DFT results

Within HSE06 on r²SCAN geometries, an O atom (bonded to 1 Ga and 3 Zn; 3.85 Å from the defect) at an O vacancy with one H 2.2 Å away (charge -1; as H on metal; the missing O was bonded to 1 Ga and 3 Zn; the metals nearest to the vacant site are Ga at 1.5 Å, Zn at 1.7 Å, Zn at 1.8 Å, Zn at 2.0 Å and Ga at 3.3 Å) in amorphous Ga-Zn oxide (Ga:Zn = 1:1) (remark: such values missed their lab check; a learned potential made the glass; metals trap two of the electrons) is found to have a ¹⁷O C_Q of -3.20 MHz.
An O atom (bonded to 1 Ga and 3 Zn; 3.54 Å from the defect) at interstitial H (charge +1; as a hydroxyl; nearest metals Zn at 2.3 Å, Zn at 2.4 Å, Ga at 2.5 Å, Zn at 2.8 Å and Zn at 3.0 Å) in a-Ga-Zn-O (cation ratio Ga:Zn = 1:2) was studied in DFT (r2SCAN) (remark: such values missed their lab check; a learned potential made the glass; the sign means little, as η is near 1), where its ¹⁷O C_Q equals 2.12 MHz and its electric field gradient asymmetry parameter equals 0.97.
An O atom (bonded to 1 In, 1 Ga and 1 Zn; 3.05 Å from the defect) at an O vacancy (charge +2; the missing O was bonded to 1 In and 2 Ga; nearest metals Ga at 2.0 Å, In at 2.4 Å, Ga at 3.0 Å, Ga at 3.1 Å and Ga at 3.2 Å) in amorphous 1:2:1 indium-gallium-zinc oxide was studied in DFT (r2SCAN) (remark: such values missed their lab check; a learned potential made the glass), where its ¹⁷O C_Q equals 5.36 MHz and its electric field gradient asymmetry parameter equals 0.21.
An O atom (bonded to 2 In and 1 Ga; 2.66 Å from the defect) at an O vacancy with one H 2.5 Å away (charge -1; as H on metal; the missing O was bonded to 3 In; the metals nearest to the vacant site are In at 1.6 Å, In at 1.9 Å, In at 2.2 Å, Ga at 3.2 Å and In at 3.5 Å) in a-In-Ga-O (cation ratio In:Ga = 1:1) was studied in DFT (r2SCAN) (remark: such values missed their lab check; a learned potential made the glass; metals trap two of the electrons, and in HSE06 such forms are almost never as stable as charge +1), where its ¹⁷O C_Q equals 5.31 MHz and its electric field gradient asymmetry parameter equals 0.56.
An O atom (neighbours Ga at 1.89 Å (which has 5 O), Ga at 1.91 Å (4 O), In at 2.20 Å (5 O); 2.2 Å from the defect) at an O vacancy holding one H (charge +1; as H on metal; the missing O was bonded to 3 Ga; nearest metals Ga at 1.9 Å, Ga at 2.1 Å, Ga at 2.4 Å, Ga at 3.4 Å and Ga at 3.6 Å) in amorphous In-Ga oxide (In:Ga = 1:5) was studied in DFT (r2SCAN) (remark: such values missed their lab check; a learned potential made the glass; includes a lasting rearrangement of the glass), where its ¹⁷O C_Q equals 5.69 MHz and its electric field gradient asymmetry parameter equals 0.49.
An O atom (bonded to 2 In and 2 Zn at 1.97 to 2.23 Å) in amorphous 2:1:3 indium-gallium-zinc oxide (defect-free, quenched sample 6) was studied in DFT (r2SCAN) (remark: such values missed their lab check; a learned potential made the glass), where its ¹⁷O C_Q equals -1.86 MHz and its electric field gradient asymmetry parameter equals 0.28.
Within LAK on r²SCAN geometries, an O atom (bonded to 1 In and 2 Ga; 3.07 Å from the defect) at interstitial H (charge +1; as a hydroxyl; nearest metals Ga at 2.5 Å, In at 2.7 Å, In at 2.9 Å, Zn at 3.1 Å and Ga at 3.1 Å) in amorphous In-Ga-Zn oxide (In:Ga:Zn = 2:3:1) (remark: such values missed their lab check; a learned potential made the glass) is found to have a ¹⁷O C_Q of 5.75 MHz.
Within DFT (r2SCAN), an O atom (bonded to 3 In and 1 Zn; 2.46 Å from the defect) at interstitial H (charge +1; as a hydroxyl; nearest metals Zn at 2.5 Å, In at 2.6 Å, Zn at 2.6 Å, Zn at 2.6 Å and In at 3.0 Å) in a-In-Zn-O (cation ratio In:Zn = 1:2) (remark: such values missed their lab check; a learned potential made the glass; includes a lasting rearrangement of the glass) is found to have a ¹⁷O C_Q of -3.01 MHz and an electric field gradient asymmetry parameter of 0.22.
An O atom (bonded to 2 In and 2 Zn; 3.03 Å from the defect) at an O vacancy with one H 3.7 Å away (charge -1; as H on metal; the missing O was bonded to 2 In and 2 Zn; the metals nearest to the vacant site are Zn at 1.8 Å, In at 2.0 Å, Zn at 2.3 Å, In at 2.7 Å and In at 3.4 Å) in amorphous 5:1:6 indium-gallium-zinc oxide was studied in LAK on r²SCAN geometries (remark: such values missed their lab check; a learned potential made the glass; it may ionize in a larger cell; metals trap two of the electrons, and in HSE06 such forms are almost never as stable as charge +1), where its ¹⁷O C_Q equals -1.94 MHz.
An O atom (bonded to 3 In and 1 Zn; 2.95 Å from the defect) at interstitial H (charge -1; as a hydroxyl; nearest metals Zn at 2.2 Å, In at 2.3 Å, In at 2.6 Å, In at 2.8 Å and In at 3.4 Å) in a-In-Zn-O (cation ratio In:Zn = 5:1) was studied in HSE06 on r²SCAN geometries (remark: such values missed their lab check; a learned potential made the glass; it may ionize in a larger cell; metals trap two of the electrons, and in HSE06 such forms are almost never as stable as charge +1), where its ¹⁷O C_Q equals -2.38 MHz.
An O atom (bonded to 1 Ga and 2 Zn; 3.78 Å from the defect) at interstitial H (charge -1; as a hydroxyl; nearest metals Zn at 2.6 Å, Zn at 2.7 Å, In at 3.0 Å, Ga at 3.5 Å and In at 3.8 Å) in a-InGaZnO4 at a low density of 4.75 g/cm³ was studied in LAK on r²SCAN geometries (remark: such values missed their lab check; a learned potential made the glass; the structure isn't a minimum in HSE06; metals trap two of the electrons, and in HSE06 such forms are almost never as stable as charge +1; includes a lasting rearrangement of the glass), where its ¹⁷O C_Q equals 4.41 MHz.
Within DFT (r2SCAN), an O atom (bonded to 1 Ga and 3 Zn; 3.39 Å from the defect) at an O vacancy holding one H (charge -1; as H on metal; the missing O was bonded to 4 Zn; nearest metals Zn at 1.6 Å, Zn at 1.8 Å, Zn at 1.8 Å, Zn at 2.3 Å and Zn at 3.1 Å) in amorphous 1:3:6 indium-gallium-zinc oxide (remark: such values missed their lab check; a learned potential made the glass; metals trap two of the electrons, and in HSE06 such forms are almost never as stable as charge +1) is found to have a ¹⁷O C_Q of 2.57 MHz and an electric field gradient asymmetry parameter of 0.41.